First-principles data

- unfunctionalized (0001) face of hexagonal La2O3, O atom (bonded to C; O-C 1.14 Å) of intact adsorbed Mo(CO)6, at a coverage of 0.83/nm²: r2SCAN on r2SCAN+rVV10 geometries (remark: a bond of the surface opens; a little less sure, as it converged slowly) Bader charge on O in the core-hole state, including the charge of the hole -0.68 e, increase in the adsorbate's Bader electron population with the core hole (an overestimate of the charge transfer) 0.15
- monoclinic hafnium dioxide (space group P21/c), Cu_i-Zr_Hf complex, net charge -1 e: DFT (r2SCAN) Bader charge of one O atom 3.0 Å from the defect center -1.37 e, Bader charge of one O atom 3.1 Å from the defect center -1.35 e, Bader charge of one Hf atom 3.1 Å from the defect center 2.59 e, Bader charge of one O atom 3.2 Å from the defect center -1.30 e, average net Bader charge of 2 oxygen atoms at a distance of 3.4 Å from the defect centre -1.36 e, Bader charge of one O atom 3.5 Å from the defect center -1.31 e
- monoclinic zirconium oxide, Ag_Zr center, net charge -3 e: DFT (r2SCAN) O QTAIM charge (single atom, 2.3 Å from the defect centre, lower-valued of 2 site types there) -1.30 e, q_Bader(O) at 2.3 Å from the defect centre (mean of 2 atoms, higher-valued of 2 distinct sets there) -1.23 e, 3-atom average QTAIM charge for the lower-valued of 2 kinds of O site 2.5 Å from the defect centre -1.31 e, Bader charge of one O atom 2.5 Å from the defect center (higher value of the 2 types at that distance) -1.25 e, Bader charge of one Zr atom 3.3 Å from the defect center 2.64 e, average net Bader charge of 3 zirconium atoms at a distance of 3.4 Å from the defect centre 2.65 e